compound & system & theory & remark & height of the mobile cation above the layer's middle [Å] \\
\hline
monolayer CuInP2Se6 in the CuInP2S6 structure & at +2% biaxial strain, relaxed from a polar start, dipole pointing up & DFT (LDA) & the same calculation in r2SCAN+rVV10 missed its lab check & 1.300 \\